Relaxed structures from a DFT study of interstitial Li at the As core of the 30° Shockley partial in BAs (F-43m)

They can include metastable forms and reference structures, such as a clean host or a free molecule. Learned potentials proposed many of the starting structures, and made any amorphous part.

The defect in the dipole's cell (As288B288Li, charge +1), relaxed in r2SCAN:
577
Lattice="18.0959 -16.6167 0.8433 17.1672 16.6167 -0.6945 0 0 13.5337" pbc="T T T"
As 10.553 7.946 -0.268
B 12.526 8.633 -0.171
B 24.26 8.651 -0.211
B 14.573 3.101 -0.054
As 14.523 5.176 -0.115
As 20.398 5.183 -0.095
B 16.481 5.865 -0.093
B 22.338 5.881 -0.139
As 16.463 7.94 -0.108
As 22.319 7.946 -0.149
B 18.42 8.628 -0.104
As 12.544 10.718 -0.15
As 18.427 10.703 -0.081
B 14.519 11.397 -0.09
B 20.383 11.391 -0.1
As 18.51 2.416 -0.02
B 20.446 3.112 -0.047
As 14.568 13.474 -0.019
As 20.415 13.466 -0.045
B 16.54 14.168 0.002
As 16.669 -0.35 0.089
B 12.748 0.327 0.095
B 18.599 0.342 0.067
B 22.659 -2.409 0.225
As 10.814 -0.378 0.152
B 10.939 -2.45 0.255
As 24.712 -5.857 0.379
B 9.033 -5.249 0.408
As 9.04 -3.197 0.401
As 26.687 -3.021 0.421
Li 7.473 -1.237 0.442
As 7.086 -5.917 0.5
B 26.683 -5.134 0.471
B 5.196 -2.458 0.611
As 5.251 -0.341 0.743
B 28.705 -2.377 0.771
B 3.345 0.362 0.803
As 34.76 -0.353 0.97
B 32.846 0.353 1.02
As 3.545 2.441 1.001
B 5.554 3.103 1.073
As 28.85 -0.298 1.157
As 5.597 5.184 1.153
B 29.114 3.183 1.297
As 29.141 5.233 1.326
B 7.582 5.848 1.318
B 25.253 5.917 1.443
As 25.24 7.967 1.45
B 9.566 8.657 1.39
As 9.622 2.347 1.499
As 27.181 2.521 1.488
As 11.557 5.161 1.496
As 23.322 5.198 1.539
As 13.513 7.942 1.537
As 21.436 2.423 1.645
B 11.591 3.078 1.567
B 23.362 3.129 1.582
As 17.469 5.177 1.608
B 13.523 5.861 1.557
B 19.416 5.866 1.597
As 19.395 7.937 1.585
B 15.479 8.628 1.579
B 21.342 8.625 1.556
As 15.492 10.707 1.604
As 21.341 10.69 1.577
B 17.455 11.395 1.62
B 21.536 0.349 1.729
As 15.575 2.412 1.66
B 17.52 3.104 1.659
As 17.498 13.471 1.683
B 19.457 14.167 1.672
B 17.745 -13.473 1.844
As 13.75 -0.358 1.796
As 19.604 -0.348 1.761
As 25.398 -0.297 1.751
B 9.793 0.295 1.83
B 15.681 0.339 1.765
As 15.789 -14.172 1.858
As 17.798 -11.4 1.91
B 19.761 -10.712 1.925
B 15.869 -7.945 1.948
As 15.854 -5.875 1.936
B 17.801 -5.185 1.925
As 11.912 -3.134 1.948
As 17.756 -3.112 1.874
B 13.841 -2.431 1.886
B 19.702 -2.421 1.871
B 13.916 -10.699 1.96
As 13.922 -8.634 1.979
As 19.782 -8.636 1.952
B 21.746 -7.952 1.993
As 21.741 -5.872 1.975
B 11.948 -5.204 1.989
B 23.703 -5.176 2.037
As 23.67 -3.095 1.966
B 25.621 -2.36 2.022
As 25.695 -8.667 2.138
B 10.025 -7.974 2.072
As 10.014 -5.92 2.079
As 27.677 -5.858 2.206
B 6.117 -5.246 2.22
B 8.063 -2.531 2.184
B 27.165 0.569 2.175
As 6.126 -3.192 2.278
B 29.661 -5.196 2.373
As 29.704 -3.115 2.45
B 31.704 -2.442 2.522
As 2.382 -0.354 2.492
B 6.25 0.329 2.463
B 0.459 0.351 2.541
As 8.084 -0.511 2.649
As 31.896 -0.356 2.695
B 30.019 0.347 2.78
As 6.528 2.39 2.777
As 30.079 2.451 2.931
B 28.17 5.923 3.036
B 8.564 3.022 3.095
B 26.21 3.287 3.14
As 8.572 5.13 3.059
As 26.208 5.292 3.132
As 10.551 7.947 3.116
B 10.549 5.847 3.152
B 22.343 5.875 3.243
As 22.321 7.939 3.234
B 12.524 8.634 3.215
B 24.266 8.628 3.172
As 12.54 10.721 3.237
As 12.621 2.395 3.304
As 24.327 2.458 3.278
B 14.573 3.101 3.328
B 20.452 3.108 3.335
As 14.523 5.175 3.268
As 20.402 5.179 3.288
B 16.479 5.864 3.29
As 16.462 7.939 3.275
B 18.417 8.627 3.279
As 18.424 10.701 3.303
B 14.516 11.398 3.298
B 20.376 11.39 3.285
As 20.407 13.464 3.342
B 18.617 0.342 3.445
B 24.364 0.367 3.39
As 18.516 2.415 3.361
As 14.562 13.476 3.371
B 16.534 14.168 3.391
As 18.699 -14.174 3.525
B 20.674 -13.477 3.547
As 16.683 -0.35 3.466
As 22.48 -0.338 3.458
B 12.776 0.325 3.483
B 14.845 -13.466 3.574
As 14.882 -11.396 3.632
As 20.733 -11.403 3.617
B 16.831 -10.707 3.611
As 16.845 -8.635 3.635
B 18.8 -7.947 3.639
As 18.788 -5.874 3.626
B 14.873 -5.19 3.627
B 20.743 -5.187 3.647
As 14.83 -3.119 3.58
As 20.698 -3.113 3.589
B 10.933 -2.459 3.649
B 16.767 -2.424 3.554
B 22.645 -2.409 3.611
As 10.854 -0.38 3.552
B 22.711 -10.727 3.678
As 11.005 -8.647 3.744
As 22.735 -8.642 3.7
B 12.948 -7.95 3.681
As 12.932 -5.886 3.671
B 24.708 -7.956 3.797
As 24.714 -5.858 3.762
B 9.048 -5.272 3.805
As 9.034 -3.23 3.817
As 26.702 -3.035 3.798
As 7.093 -5.933 3.886
B 26.689 -5.141 3.852
B 5.184 -2.459 3.999
B 27.225 0.564 4.001
B 28.733 -2.394 4.134
As 5.254 -0.363 4.125
B 3.353 0.35 4.205
As 34.742 -0.353 4.375
As 28.982 -0.322 4.419
B 32.819 0.351 4.429
As 3.544 2.435 4.389
B 5.546 3.113 4.46
As 5.593 5.19 4.54
B 29.133 3.19 4.645
As 27.212 2.513 4.719
As 29.147 5.236 4.697
B 7.58 5.851 4.703
B 9.564 8.658 4.775
As 9.626 2.344 4.887
B 11.596 3.075 4.95
As 11.557 5.159 4.878
As 23.319 5.197 4.932
B 13.524 5.859 4.94
B 25.252 5.915 4.857
As 13.513 7.94 4.92
As 25.241 7.962 4.855
B 21.34 8.622 4.937
As 25.524 -0.282 5.012
As 15.58 2.413 5.041
As 21.432 2.422 5.037
B 17.523 3.104 5.04
B 23.356 3.13 4.974
As 17.47 5.177 4.99
B 19.417 5.865 4.979
As 19.394 7.935 4.967
B 15.479 8.626 4.962
As 15.492 10.703 4.987
As 21.338 10.686 4.959
B 17.454 11.392 5.003
B 15.7 0.339 5.145
B 21.518 0.348 5.136
As 17.495 13.467 5.066
B 19.449 14.166 5.056
As 15.782 -14.173 5.249
B 17.741 -13.474 5.234
As 13.778 -0.36 5.174
As 19.594 -0.349 5.162
As 17.796 -11.4 5.295
B 13.92 -10.696 5.339
B 19.759 -10.711 5.31
As 19.781 -8.634 5.336
B 15.87 -7.945 5.331
As 15.855 -5.876 5.32
B 17.801 -5.186 5.309
As 11.924 -3.144 5.329
As 17.756 -3.114 5.259
As 23.683 -3.083 5.344
B 13.851 -2.435 5.268
B 19.7 -2.422 5.258
B 9.835 0.294 5.251
As 13.925 -8.634 5.361
B 21.748 -7.949 5.377
As 21.744 -5.868 5.358
B 11.955 -5.214 5.373
B 23.71 -5.169 5.418
B 25.647 -2.347 5.385
As 25.694 -8.665 5.523
B 10.032 -7.994 5.459
As 10.028 -5.952 5.461
B 8.055 -2.577 5.543
As 27.673 -5.856 5.593
B 6.112 -5.252 5.6
As 6.117 -3.2 5.649
B 29.655 -5.19 5.763
As 29.691 -3.104 5.845
B 6.231 0.329 5.835
B 31.685 -2.434 5.913
As 8.052 -0.564 5.87
As 2.373 -0.355 5.872
B 0.466 0.353 5.922
As 31.8 -0.342 6.109
B 29.85 0.381 6.201
As 6.528 2.392 6.159
As 30.029 2.464 6.322
As 8.573 5.133 6.442
B 28.18 5.9 6.42
B 8.569 3.027 6.479
B 26.27 3.116 6.512
As 26.243 5.199 6.51
B 10.551 5.848 6.534
As 10.552 7.946 6.498
B 22.338 5.878 6.628
As 22.318 7.941 6.618
B 12.526 8.632 6.596
B 24.259 8.641 6.555
As 12.543 10.717 6.617
B 24.513 0.379 6.739
As 12.633 2.4 6.685
As 18.512 2.415 6.746
As 24.349 2.439 6.654
B 14.581 3.104 6.71
B 20.447 3.111 6.72
As 14.526 5.177 6.651
As 20.398 5.181 6.672
B 16.482 5.865 6.673
As 16.463 7.939 6.659
B 18.418 8.626 6.663
As 18.423 10.7 6.687
B 14.517 11.396 6.677
B 20.375 11.387 6.667
As 14.565 13.473 6.748
As 20.401 13.461 6.723
As 22.56 -0.338 6.82
B 18.605 0.341 6.833
B 16.535 14.168 6.77
As 18.703 -14.174 6.909
B 20.675 -13.474 6.93
B 16.767 -2.425 6.938
As 10.911 -0.382 6.924
As 16.679 -0.351 6.854
B 12.811 0.33 6.852
B 14.822 -13.472 6.962
As 14.872 -11.398 7.017
As 20.734 -11.402 7.001
B 16.826 -10.71 6.996
As 16.844 -8.635 7.02
B 18.799 -7.947 7.023
As 18.789 -5.872 7.009
B 14.874 -5.193 7.012
B 20.746 -5.184 7.03
As 14.832 -3.122 6.964
As 20.705 -3.108 6.971
B 10.945 -2.47 7.024
B 22.659 -2.409 6.991
B 22.71 -10.724 7.064
As 11.006 -8.665 7.13
As 22.734 -8.641 7.085
B 12.948 -7.958 7.066
As 12.934 -5.893 7.056
As 24.711 -5.856 7.147
B 24.707 -7.954 7.181
B 9.058 -5.304 7.17
B 26.683 -5.134 7.238
As 9.052 -3.279 7.165
As 26.687 -3.021 7.188
As 7.091 -5.93 7.264
B 5.175 -2.465 7.371
B 28.705 -2.377 7.538
As 5.219 -0.361 7.495
B 3.327 0.354 7.584
As 34.751 -0.353 7.738
B 32.84 0.353 7.788
As 3.542 2.436 7.773
B 5.551 3.107 7.847
As 28.85 -0.298 7.923
As 5.595 5.186 7.924
B 29.114 3.182 8.066
As 29.141 5.232 8.096
B 7.581 5.851 8.086
B 25.254 5.913 8.211
As 25.242 7.961 8.216
B 9.565 8.658 8.156
As 9.649 2.358 8.264
As 27.18 2.521 8.256
B 11.61 3.088 8.33
B 23.362 3.128 8.349
As 11.564 5.167 8.26
As 23.322 5.196 8.307
B 13.528 5.865 8.323
As 13.515 7.944 8.304
B 15.48 8.629 8.346
B 21.342 8.625 8.321
As 21.341 10.689 8.34
As 15.581 2.414 8.427
As 21.436 2.422 8.412
B 17.524 3.105 8.425
As 17.471 5.178 8.375
B 19.417 5.867 8.364
As 19.396 7.936 8.351
As 15.491 10.707 8.371
B 17.453 11.394 8.387
B 19.448 14.166 8.438
As 8.077 -0.567 8.538
As 19.604 -0.348 8.53
As 25.398 -0.297 8.519
B 15.699 0.34 8.533
B 21.536 0.349 8.497
As 17.493 13.47 8.451
As 15.787 -14.172 8.626
B 17.742 -13.472 8.613
As 17.757 -3.113 8.643
B 13.852 -2.434 8.65
B 19.702 -2.422 8.639
As 13.78 -0.359 8.562
B 9.903 0.308 8.583
As 17.797 -11.4 8.678
B 13.916 -10.7 8.728
B 19.759 -10.711 8.694
As 13.923 -8.636 8.748
As 19.781 -8.635 8.72
B 15.869 -7.945 8.716
As 15.855 -5.876 8.705
As 21.74 -5.871 8.743
B 17.802 -5.185 8.693
As 11.927 -3.145 8.71
As 23.669 -3.095 8.733
B 10.033 -7.993 8.84
B 21.746 -7.951 8.762
As 10.028 -5.951 8.842
B 11.955 -5.214 8.755
B 23.703 -5.175 8.804
B 8.076 -2.579 8.85
B 25.621 -2.36 8.789
As 25.695 -8.665 8.906
B 27.165 0.569 8.943
As 27.677 -5.858 8.973
B 6.118 -5.247 8.979
As 6.129 -3.191 9.016
B 29.661 -5.196 9.14
As 29.703 -3.115 9.217
B 6.305 0.312 9.166
B 31.704 -2.442 9.29
As 2.366 -0.355 9.258
B 0.448 0.351 9.31
As 31.894 -0.356 9.463
B 30.018 0.347 9.549
As 6.554 2.377 9.533
As 30.079 2.45 9.7
As 8.578 5.132 9.823
B 28.17 5.924 9.808
B 8.583 3.023 9.86
B 26.209 3.287 9.908
As 26.208 5.292 9.901
B 10.554 5.851 9.917
As 10.553 7.949 9.883
B 24.268 8.63 9.937
As 24.326 2.458 10.046
As 14.526 5.178 10.035
B 22.344 5.876 10.01
As 16.464 7.941 10.042
As 22.322 7.94 10
B 12.526 8.636 9.981
B 18.419 8.628 10.046
As 12.541 10.722 10.004
B 20.379 11.391 10.048
As 12.63 2.403 10.069
As 18.516 2.415 10.13
B 14.579 3.105 10.094
B 20.452 3.109 10.103
As 20.403 5.18 10.055
B 16.482 5.866 10.056
As 18.426 10.702 10.069
B 14.516 11.399 10.065
As 14.562 13.476 10.139
As 20.411 13.465 10.101
As 16.682 -0.349 10.239
As 22.479 -0.337 10.226
B 12.786 0.33 10.229
B 18.617 0.342 10.217
B 24.364 0.368 10.158
B 16.534 14.168 10.16
As 18.698 -14.175 10.293
B 14.844 -13.466 10.343
B 20.674 -13.477 10.315
As 14.83 -3.118 10.349
B 16.767 -2.423 10.323
As 10.877 -0.376 10.294
As 14.881 -11.395 10.401
As 20.733 -11.403 10.385
B 16.831 -10.707 10.379
B 22.711 -10.728 10.447
As 16.845 -8.634 10.404
B 18.799 -7.946 10.407
As 12.932 -5.886 10.441
As 18.788 -5.873 10.394
B 14.873 -5.189 10.396
B 20.743 -5.186 10.415
As 20.698 -3.113 10.357
B 10.944 -2.457 10.398
B 22.645 -2.408 10.379
As 11.005 -8.646 10.518
As 22.735 -8.642 10.469
B 12.948 -7.95 10.451
As 24.714 -5.858 10.529
B 9.052 -5.272 10.541
As 9.046 -3.229 10.521
B 24.708 -7.955 10.564
As 7.096 -5.93 10.643
B 26.689 -5.141 10.619
As 26.702 -3.035 10.565
B 5.191 -2.459 10.743
B 27.225 0.564 10.769
B 28.732 -2.395 10.901
As 5.278 -0.365 10.863
B 3.363 0.348 10.948
As 34.74 -0.353 11.145
As 28.981 -0.322 11.187
B 32.817 0.351 11.199
As 3.552 2.43 11.151
B 5.562 3.095 11.224
As 5.6 5.18 11.303
B 29.133 3.191 11.414
As 27.212 2.513 11.488
As 29.147 5.237 11.468
B 7.584 5.849 11.468
B 9.565 8.658 11.542
As 9.648 2.358 11.648
As 11.564 5.168 11.644
B 25.252 5.92 11.624
As 25.239 7.969 11.622
B 11.606 3.089 11.716
B 23.356 3.132 11.741
As 23.32 5.2 11.7
B 13.528 5.864 11.707
B 19.418 5.867 11.746
As 13.516 7.943 11.687
As 19.396 7.938 11.733
B 15.481 8.628 11.729
B 21.344 8.627 11.703
As 21.343 10.692 11.722
As 8.046 -0.518 11.756
As 25.524 -0.282 11.78
As 15.577 2.414 11.811
As 21.432 2.423 11.805
B 17.521 3.105 11.808
As 17.47 5.178 11.757
As 15.495 10.705 11.754
B 17.458 11.394 11.77
As 17.503 13.469 11.833
B 19.461 14.167 11.819
As 13.752 -0.357 11.948
As 19.593 -0.348 11.932
B 15.683 0.34 11.917
B 21.517 0.349 11.905
As 15.782 -14.173 12.017
B 17.741 -13.474 12.001
As 17.754 -3.113 12.028
B 13.843 -2.43 12.034
B 19.698 -2.421 12.026
B 9.877 0.306 11.959
As 17.796 -11.4 12.062
B 13.919 -10.695 12.107
B 19.759 -10.71 12.077
As 13.924 -8.632 12.13
As 19.782 -8.634 12.103
B 15.87 -7.944 12.1
B 21.748 -7.949 12.145
As 15.854 -5.874 12.089
As 21.744 -5.868 12.125
B 11.95 -5.204 12.14
B 17.801 -5.185 12.077
As 11.916 -3.135 12.094
As 23.683 -3.083 12.111
B 10.025 -7.973 12.229
As 10.015 -5.92 12.228
B 23.71 -5.169 12.185
B 8.082 -2.531 12.214
B 25.647 -2.347 12.152
As 25.695 -8.667 12.289
As 27.674 -5.856 12.36
B 6.121 -5.245 12.362
As 6.133 -3.189 12.387
B 29.655 -5.191 12.53
As 29.691 -3.104 12.612
As 2.391 -0.355 12.628
B 6.327 0.318 12.583
B 31.685 -2.435 12.681
B 0.478 0.352 12.685
As 31.8 -0.342 12.877
As 6.551 2.38 12.922
B 29.85 0.381 12.969
As 30.03 2.463 13.089
B 8.576 3.024 13.243
As 8.577 5.132 13.206
B 28.177 5.908 13.187
B 26.27 3.118 13.279
As 26.242 5.202 13.277
B 10.552 5.849 13.301
As 24.349 2.441 13.42
B 24.514 0.38 13.506
As 12.62 2.399 13.456
As 22.561 -0.337 13.586
As 18.707 -14.174 13.673
B 14.822 -13.472 13.729
B 20.679 -13.476 13.691
As 14.824 -3.118 13.733
As 20.705 -3.108 13.737
B 16.762 -2.424 13.706
As 14.873 -11.398 13.784
As 20.736 -11.403 13.765
B 16.827 -10.71 13.763
B 22.714 -10.729 13.827
As 16.844 -8.635 13.786
B 12.944 -7.952 13.833
B 18.8 -7.947 13.79
As 12.927 -5.886 13.824
As 18.79 -5.872 13.776
B 14.869 -5.189 13.779
B 20.746 -5.184 13.797
As 11.001 -8.652 13.898
As 22.736 -8.643 13.85
B 24.708 -7.956 13.947
